At the HSE12s level, the (100) face of trirutile V<sub>2</sub>WO<sub>6</sub> (7.0 Å film) (remark: doubtful: the run may have ended in a false, metastable or unconverged electronic or spin state) shows a valence band maximum below the vacuum level of 7.37 eV. According to MS-B86bl, SnSrBa<sub>2</sub>O (space group No. 123) (remark: doubtful: the cell and its end members may not have kept one structure) has a formation energy referenced to the Pm-3m phases of Ba<sub>3</sub>SnO and Sr<sub>3</sub>SnO of 16.58 meV per atom. According to HSE06, FeCaBaN<sub>2</sub> (space group No. 12) (remark: not the ground state; doubtful) has a calculated electronic band gap of 0.80 eV. At the r²SCAN level, P on the C site (P<sub>C</sub>) (site 2 of 2) in NbTiC (space group No. 160) (1 in 8) shows a substitution energy of 0.93 eV. According to r²SCAN, a (100) slab of Ir<sub>2</sub>HfSc (about 9 Å thick ({110} on the underlying cubic axes), with Cu for the outermost Ir) has a WF of 3.58 eV. At the HSE06 level, Lu on the Sc site (Lu<sub>Sc</sub>) in Sc<sub>3</sub>O (space group No. 167) (1 in 24) shows a density of states N(E) averaged over approximately E<sub>F</sub> ± 0.4 eV of 0.743 states/eV per atom. At the PBEsol level, the (110) surface of Zr5Ru (space group P4/mmm) (6.9 Å film) shows a surface energy of 1.74 J/m². According to r²SCAN, the (100) face of CuFeZr<sub>3</sub> (space group No. 12) (7.8 Å film) has a surface energy of 1.79 J/m². At the LDA level, ScV2 (space group I4/mmm) (remark: doubtful: it includes the strain energy of another functional's geometry) shows an E<sub>form</sub> of 0.15 eV per atom. According to PET-OMat-S (machine-learned potential), BiGa<sub>3</sub> (space group No. 194) has an E<sub>form</sub> of 0.09 eV per atom. According to r2SCAN+SOC, Cd on the Ag site (Cd<sub>Ag</sub>) in CuAgSrSi<sub>2</sub> (space group No. 119) (1 in 5) (remark: doubtful: it includes the strain energy of another functional's geometry) has a substitution energy of 0.10 eV. At the rev-vdW-DF2 level, the (11-20) surface of K2PbSnAs2 (space group P3m1) (8.4 Å film) (remark: doubtful: it includes the strain energy of another functional's geometry) shows a surface energy of 0.49 J/m². At the r2SCAN+rVV10 level, Cr2CuAgSbS6 (space group C2) (remark: doubtful) shows a m<sub>e</sub>* of 2.32 m₀. At the HSE06 level, Nb on the vanadium site (Nb<sub>V</sub>) in RhIr<sub>6</sub>V (space group No. 123) (1 in 4) shows a density of states N(E) averaged over approximately E<sub>F</sub> ± 0.4 eV of 0.675 states/eV per atom. According to PBEsol, Al<sub>2</sub>Ni<sub>4</sub>TiSc (space group No. 123) has a density of states N(E) averaged over approximately E<sub>F</sub> ± 0.4 eV of 0.680 states/eV per atom. At the optB88-vdW level, neutral antisite Ni on the Mo sublattice (Ni<sub>Mo</sub>) in Ni<sub>2</sub>MoSi<sub>2</sub> (space group No. 127) (30-atom cell) shows a density of states N(E) averaged over approximately E<sub>F</sub> ± 0.4 eV of 0.321 states/eV per atom.